Simulation summary

GGA-PBEsol run on AlTlPAs in I4_1md finished: average DOS within approximately ±0.2 eV of the Fermi level = 0.383 states/eV per atom
r²SCAN run on GaCo4Mn3 in P4/mmm finished: average DOS within approximately ±0.2 eV of the Fermi level = 0.848 states/eV per atom, spin polarization ratio near the Fermi energy = 42.90 %, maximum spin magnetic moment on a single atom = 3.113 μB
GGA-PBEsol run on AgPdSr2 in Fm-3m finished: average DOS within approximately ±0.2 eV of the Fermi level = 0.501 states/eV per atom, average Fermi velocity = 6.339 10⁵ m/s, E − E(P21/m) = 63.42 meV atom⁻¹
r²SCAN run on AlCo4Mn2Ge in P4/mmm, uniaxially strained by +1.5% along [001] finished: average DOS within approximately ±0.2 eV of the Fermi level = 0.450 states/eV per atom, spin polarization ratio near the Fermi energy = 58.26 %, maximum spin magnetic moment on a single atom = 3.112 μB, strain energy = 1.484 meV atom⁻¹, uniaxial stress σ (positive in tension) = 2.799 GPa
r²SCAN run on Pt2Ag3 in I4/mmm finished: average DOS within approximately ±0.2 eV of the Fermi level = 0.405 states/eV per atom, polycrystalline shear modulus in the Voigt-Reuss-Hill approximation = 43.91 GPa, polycrystalline Young's modulus (Hill) = 120.5 GPa, elastic constant C11 = 262.3 GPa, elastic constant C12 = 89.59 GPa, elastic constant C13 = 130.0 GPa
TM run on Cr2GaC MAX phase in P63/mmc, +2% uniaxial strain along [0001] finished: average DOS within approximately ±0.2 eV of the Fermi level = 0.768 states/eV per atom, strain energy = 3.722 meV atom⁻¹, uniaxial stress σ (positive in tension) = 5.510 GPa
HSE06 run on Mn2AlInN in P4/mmm finished: average DOS within approximately ±0.2 eV of the Fermi level = 0.265 states/eV per atom, spin polarization ratio near the Fermi energy = -27.66 %, maximum spin magnetic moment on a single atom = 3.788 μB
WC run on SnS in Pm-3m finished: average DOS within approximately ±0.2 eV of the Fermi level = 0.522 states/eV per atom, average Fermi velocity = 6.575 10⁵ m/s